Calculated properties

Ag2CO3 [P3] | PBE+D3 | total magnetic moment per atom: 0.0 μB per atom
As₂O₃ [P321] | r2SCAN+D4 | calculated energy gap: 3.2 eV [experiment: As2O3 (phase not stated): band gap = 4.0 eV]
ZnS₂ [Pa3̄] | r2SCAN | atomic volume: 18 A^3/atom
PtNaRbAs₂ [Cmcm] | r2SCAN | ρ: 4.74 g/cm3 | ΔE vs. competing phases: 67 meV atom⁻¹ | atomisation energy per atom: 3.20 eV per atom
VCo3Be2 [P-3m1] | PBEsol | total magnetic moment per atom: 0.0 μB per atom
RuMnBr₅ [C2/m] | r2SCAN+U+rVV10 | atomic volume: 27 A^3/atom
Rb3KNa2P2 [P-3m1] | r2SCAN+rVV10 | calculated energy gap: 0.7 eV
MnBaNH [P4/nmm] | r2SCAN | ρ: 5.51 g/cm3 | ΔE vs. competing phases: 89 meV atom⁻¹ | atomisation energy per atom: 3.67 eV per atom